With r2SCAN+rVV10, we obtain for the reaction SiH3Cl(g) → SiH2Cl* + H* (dissociative adsorption) at the two atoms of one dimer (bare Ge and bare Ge) on 2×1-reconstructed Ge(001), otherwise Cl-terminated (2.56 nm² cell) (remark: not checked against measurements) a reactant adsorption energy (negative if bound) of -0.62 eV and a reaction energy from separated reactants to product of -1.79 eV.

With rev-vdW-DF2//r2SCAN+rVV10, we obtain for the reaction Ga(C2H5)3(g) → Ga(C2H5)2* + C2H5* (dissociative adsorption; Ga(C2H5)2 goes to the As atom and C2H5 to the Ga atom) at two bonded surface atoms (bare Ga and bare As) on adsorbate-free GaAs(111)A in its (2×2) phase (1.66 nm² cell) (remark: not checked against measurements) a reactant adsorption energy (negative if bound) of -0.76 eV and a reaction energy from separated reactants to product of -1.20 eV.

With ωB97M-V//r2SCAN+rVV10, we obtain for the ligand transfer F* + SiBr4 → Br* + SiFBr3, which hands Br to a top In atom (originally bonded to 6 F) on InF3(01-12) (1.17 nm² cell) (remark: not checked against measurements) a reactant adsorption energy before reaction (negative means binding) of -0.49 eV, a reaction energy from the separated reactants to the separated products of -1.04 eV, a final-state energy before desorption, relative to the separated reactants of -1.32 eV and a desorption energy of the product molecule of 0.27 eV.

With rev-vdW-DF2//r2SCAN+rVV10, we obtain for the etch step CH2F2(g) → CH2F (on 1 O) + F (on 2 In) (CH2F2 breaking its C-F bond) on clean bixbyite-type In$_2$O$_3$(111) (1.78 nm² cell) (remark: not checked against measurements) an E$_{ads}$ of the reactant (negative if bound) of -0.56 eV and a product energy relative to the separated reactants of -1.94 eV.

With HSE06-D3(BJ)//r2SCAN+rVV10, we obtain for the reaction Zn-O-H* + ZrCl4 → Zn-O-ZrCl3* + HCl (next cycle's ligand exchange; following O-H* + ZnMe2 → O-ZnMe* + CH4 and then O-ZnMe* + H2O → O-Zn(OH)* + CH4; the grafted Zn is bonded to one O and one OH of the surface) on hydroxylated α-cristobalite SiO$_2$(101) (single silanols, 4.9 OH/nm²) (1.63 nm² cell) (remark: not checked against measurements) an E$_{ads}$ before reaction (negative = bound) of -1.91 eV, a reaction energy from separated reactants to separated products of -0.56 eV, a final-state energy with the by-product desorbed, referenced to the isolated reactants (best site found) of -0.63 eV, a reaction energy ΔE from non-interacting reactants to adsorbed products, desorption not included of -1.00 eV and a desorption energy of the gaseous byproduct of 0.44 eV.

Calculations on the reaction GeCl4(g) → GeCl3* + Cl* (dissociative adsorption) at two top atoms that face each other across a trough (bare Si and bare Si) on otherwise H-saturated Si(110) (1.25 nm² cell) with RPBE//r2SCAN+rVV10 (remark: not checked against measurements) yield a reactant adsorption energy (negative if bound) of 0.21 eV and a reaction energy from separated reactants to product of -1.93 eV.

With RPBE//r2SCAN+rVV10, we obtain for the etch step (*N)2SiF2 + HF(g) → (*N)SiF3 + *NH (HF breaking the Si-N back bond; once the site has reacted with 1 HF) on β-Si$_3$N$_4$(10$\bar{1}$0) with surface group densities of 4.5 nm⁻² for NH$_2$ and 4.5 nm⁻² for NH (1.32 nm² cell) (remark: not checked against measurements) an E$_{ads}$ of the reactant (negative if bound) of -0.56 eV and a product energy relative to the separated reactants of -0.65 eV.

With RPBE//r2SCAN+rVV10, we obtain for the ligand transfer F* + NbCl5 → Cl* + NbFCl4, which hands Cl to a top Al atom (originally bonded to 5 F) on α-AlF$_3$(01$\bar{1}$2) at the pentacoordinated surface site (1.92 nm² cell) (remark: not checked against measurements) a reactant adsorption energy before reaction (negative means binding) of -0.23 eV.

Calculations on the ligand transfer F* + AlCl(CH3)2 → CH3* + AlFCl(CH3), which hands CH3 to a top Zr atom (originally bonded to 6 F) on β-phase ZrF$_4$($\bar{1}$11) (1.80 nm² cell) with HSE06-D3(BJ)//r2SCAN+rVV10 (remark: not checked against measurements) yield a reactant adsorption energy before reaction (negative means binding) of -1.27 eV, a reaction energy from the separated reactants to the separated products of 0.50 eV, a final-state energy before desorption, relative to the separated reactants of -1.17 eV and a desorption energy of the product molecule of 1.67 eV.

With rev-vdW-DF2//r2SCAN+rVV10, we obtain for the reaction O-SiH2(NHtBu)* + H2O → O-SiH2(OH)* + tBuNH2 (co-reactant's ligand exchange; following O-H* + SiH2(NHtBu)2 → O-SiH2(NHtBu)* + tBuNH2; the grafted Si is bonded to one O of the surface) on hydroxylated α-Al$_2$O$_3$(0001) (15.3 bridging OH nm⁻²) (1.37 nm² cell) (remark: not checked against measurements) an E$_{ads}$ before reaction (negative = bound) of -0.61 eV, a reaction energy from separated reactants to separated products of -0.22 eV, a final-state energy with the by-product desorbed, referenced to the isolated reactants (best site found) of -0.38 eV, a reaction energy ΔE from non-interacting reactants to adsorbed products, desorption not included of -0.86 eV and a desorption energy of the gaseous byproduct of 0.64 eV.

Calculations on the reaction O-H* + WF6 → O-WF5* + HF (first ligand exchange) on TiN(111) terminated by a full O layer occupying the next N lattice sites, with one O in three bearing H (0.93 nm² cell) with rev-vdW-DF2//r2SCAN+rVV10 (remark: not checked against measurements) yield a reactant adsorption energy (negative if bound) of -0.76 eV, a reaction energy from separated reactants to separated products of 0.01 eV, a product-complex energy relative to the separated reactants (products adsorbed, not yet desorbed) of -0.43 eV and a desorption energy E$_{des}$ (gaseous product) of 0.44 eV.

With HSE06-D3(BJ)//r2SCAN+rVV10, we obtain for the etch step (*N)(*O)2Si(OH) + H2O(g) → (*O)2Si(OH)2 + *NH (H2O breaking the Si-N back bond, with a neighbouring group of the surface as the proton's relay) on Si$_2$N$_2$O (amorphous, surface groups per nm²: 1.7 NH$_2$, 3.4 OH, 3.4 NH) (at the Si that starts bonded to O at 1.62, O at 1.63, O at 1.63 and N at 1.71 Å, whose 1.71 Å bond breaks, 1.18 nm² cell) (remark: not checked against measurements; one patch of a glass that a learned potential made; one site of one small amorphous model; the surface is metastable, as it has a lower form) an E$_{ads}$ of the reactant (negative if bound) of -0.95 eV.

Calculations on the reaction Mg(C5H5)2(g) → MgC5H5* + C5H5* (dissociative adsorption; MgC5H5 goes to the In atom and C5H5 to the P atom) at two top atoms that face each other across a trough (bare In and bare P) on bare InP(110) surface (1.47 nm² cell) with rev-vdW-DF2//r2SCAN+rVV10 (remark: not checked against measurements) yield a reactant adsorption energy (negative if bound) of -0.95 eV and a reaction energy from separated reactants to product of 0.15 eV.

Calculations on the reaction O-GaMe2* + O → O-GaOMe* + Me (ligand's substitution by a radical; following O-H* + GaMe3 → O-GaMe2* + CH4; the grafted Ga is bonded to one O and one OH of the surface) on β-Ga$_2$O$_3$(010), hydroxylated, terminal OH 5.8 nm⁻², bridging OH 5.8 nm⁻² (1.37 nm² cell) with RPBE//r2SCAN+rVV10 (remark: not checked against measurements) yield a reactant adsorption energy (negative if bound) of -0.30 eV, a reaction energy from separated reactants to separated products of -1.80 eV, a product-complex energy relative to the separated reactants (products adsorbed, not yet desorbed) of -1.82 eV and a desorption energy E$_{des}$ (gaseous product) of 0.02 eV.

With rev-vdW-DF2//r2SCAN+rVV10, we obtain for the reaction Ga(C2H5)3(g) → Ga(C2H5)2* + C2H5* (dissociative adsorption; Ga(C2H5)2 goes to the As atom and C2H5 to the Al atom) at two bonded surface atoms (bare Al and bare As) on clean AlAs(110) (1.36 nm² cell) (remark: not checked against measurements) a reactant adsorption energy (negative if bound) of -1.33 eV and a reaction energy from separated reactants to product of -1.70 eV.

With ωB97M-V//r2SCAN+rVV10, we obtain for the ligand transfer O* + COCl2 → O-COCl* + Cl*, which hands Cl to a top Hf atom (originally bonded to 6 O) on adsorbate-free m-HfO$_2$($\bar{1}$11) (1.31 nm² cell) (remark: not checked against measurements) a reactant adsorption energy before reaction (negative means binding) of -0.95 eV, a reaction energy relative to the separated reactants of -3.09 eV and a ΔE$_{rxn}$ (separated reactants → product, most favourable site found) of -3.31 eV.